{"compound": "Al5Co4Mn", "space_group": "No. 123", "method": "r²SCAN", "remark": "doubtful", "E_f [eV atom⁻¹]": -0.50}
{"compound": "Pb4CaTe2Se3", "space_group": "No. 8", "method": "GGA-PBEsol", "E_f [eV atom⁻¹]": -0.73}
{"compound": "Te2SeSO8", "space_group": "Cm", "method": "GGA-PBEsol", "E_f [eV atom⁻¹]": -1.06}
{"compound": "B2TeSeS2", "space_group": "No. 2", "method": "r²SCAN+D3(BJ)", "E_f [eV atom⁻¹]": -0.22}
{"compound": "PtPdTa8", "space_group": "No. 2", "method": "rev-vdW-DF2", "remark": "doubtful: it includes the strain energy of another functional's geometry", "E_f [eV atom⁻¹]": -0.20}
{"compound": "PtTa", "space_group": "No. 129", "method": "SCAN+rVV10", "remark": "doubtful: it includes the strain energy of another functional's geometry", "E_f [eV atom⁻¹]": -0.75}
{"compound": "LaNiO3", "space_group": "R-3c", "method": "GGA-PBEsol", "remark": "doubtful", "E_f [eV atom⁻¹]": -2.29}
{"compound": "CdSbP", "space_group": "No. 5", "method": "r²SCAN+SOC", "remark": "doubtful: it includes the strain energy of another functional's geometry", "E_f [eV atom⁻¹]": -0.07}
{"compound": "Ga3PSb2", "space_group": "P3m1", "method": "r²SCAN", "remark": "doubtful: it includes the strain energy of another functional's geometry", "E_f [eV atom⁻¹]": -0.25}
{"compound": "Zr3N2", "space_group": "No. 71", "method": "TM", "remark": "doubtful: it includes the strain energy of another functional's geometry", "E_f [eV atom⁻¹]": -1.57}
{"compound": "MnMoSc2", "space_group": "No. 99", "method": "r²SCAN", "remark": "doubtful: the reference from which the result counts may be unsound", "E_f [eV atom⁻¹]": 0.13}
{"compound": "Co7Nb5Ta", "space_group": "No. 160", "method": "rVV10", "remark": "doubtful: it includes the strain energy of another functional's geometry", "E_f [eV atom⁻¹]": -0.19}
{"compound": "BiAsS3", "space_group": "No. 62", "method": "PET-OMat-S (machine-learned potential)", "E_f [eV atom⁻¹]": -0.21}
{"compound": "Sr4PSbICl", "space_group": "P2/m", "method": "TM", "E_f [eV atom⁻¹]": -1.54}
{"compound": "Ca2Ag", "space_group": "P-62m", "method": "r²SCAN", "E_f [eV atom⁻¹]": -0.22}
{"compound": "Hg2Cd3SeS4", "space_group": "No. 44", "method": "HSE", "E_f [eV atom⁻¹]": -0.53}
{"compound": "delafossite GaCuO2", "method": "AM05", "E_f [eV atom⁻¹]": -1.31}
{"compound": "SnIn3Al4Cu4Sc4", "space_group": "No. 71", "method": "GGA-PBEsol", "E_f [eV atom⁻¹]": -0.33}
{"compound": "Ag2SbTe2Se", "space_group": "No. 36", "method": "GGA-PBEsol", "E_f [eV atom⁻¹]": 0.01}
{"compound": "Mg4Pt2Ga3", "space_group": "C2/m", "method": "r²SCAN+D3(BJ)-ATM", "E_f [eV atom⁻¹]": -0.57}
{"compound": "Bi2MnMgS4Br2", "space_group": "No. 12", "method": "HSE", "remark": "not the ground state", "E_f [eV atom⁻¹]": -0.95}
{"compound": "Ir4BiSb3Se4", "space_group": "R3", "method": "r²SCAN", "E_f [eV atom⁻¹]": -0.50}
{"compound": "AuFrI2Cl", "space_group": "No. 139", "method": "HSE", "E_f [eV atom⁻¹]": -0.94}
{"compound": "NiSrH6", "space_group": "No. 166", "method": "BEEF-vdW", "remark": "doubtful: it includes the strain energy of another functional's geometry", "E_f [eV atom⁻¹]": -0.16}
{"compound": "SrSbVO5", "space_group": "P-1", "method": "GGA-PBEsol", "E_f [eV atom⁻¹]": -2.36}
{"compound": "SnAu3Sb2", "space_group": "No. 139", "method": "r²SCAN+SOC", "remark": "doubtful: it includes the strain energy of another functional's geometry", "E_f [eV atom⁻¹]": -0.05}
{"compound": "TaNb3Ru4", "space_group": "P4/mmm", "method": "HSE", "remark": "doubtful: it includes the strain energy of another functional's geometry", "E_f [eV atom⁻¹]": -0.39}
{"compound": "PdBaGe2", "space_group": "No. 166", "method": "r²SCAN+SOC", "remark": "doubtful: it includes the strain energy of another functional's geometry", "E_f [eV atom⁻¹]": -0.66}
{"compound": "Al2In2N3P", "space_group": "No. 156", "method": "HSE", "remark": "doubtful: it includes the strain energy of another functional's geometry", "E_f [eV atom⁻¹]": -0.42}
{"compound": "Al3Cu2CoZrHf2", "space_group": "No. 38", "method": "WC", "remark": "doubtful: it includes the strain energy of another functional's geometry", "E_f [eV atom⁻¹]": -0.48}
{"compound": "AlRu4Nb3", "space_group": "No. 123", "method": "GGA-PBEsol", "E_f [eV atom⁻¹]": -0.37}
{"compound": "Zr2SSeTe2", "space_group": "No. 6", "system": "ultrathin sheet, thickness 1 layer", "method": "r²SCAN+D3(BJ)", "E_f [eV atom⁻¹]": -1.30}